Calculated properties

The band of the twist of SiH2 bonded to Ge and Si (mixed with the rock of SiH3 bonded to Si; one mode per cell) at the reacting site after the step Si2H6(g) → Si2H5* + H* (at two bonded surface atoms (bare Ge and bare Ge)) on (110)-oriented silicon with hydrogen surface termination outside the reaction site (cell area 1.3 nm²) was studied in r2SCAN+rVV10 (remark: the product may have lower forms), where its harmonic wavenumber equals 702 cm-1 and its harmonic wavenumber with D in place of H equals 509 cm-1.
The band of the Si-O stretch of OH bonded to Si (mixed with the bend of OH bonded to Si; motion of the slab's own bonds; 3 modes per cell) at the reacting site before the step Hf-O-H* + HfCl4 → Hf-O-HfCl3* + HCl (earlier: HfCl4 binds at O-H and loses Cl as HCl, then H2O replaces the grafted group's Cl with OH, releasing HCl (three times)) on α-cristobalite SiO₂(101) surface with 4.9 single silanol groups per nm² (cell area 1.6 nm²) was studied in r2SCAN+rVV10 (remark: such values missed their lab check in r2SCAN+rVV10), where its harmonic wavenumber (intensity-weighted mean) equals 936 cm-1 and its harmonic wavenumber with D in place of H equals 945 cm-1.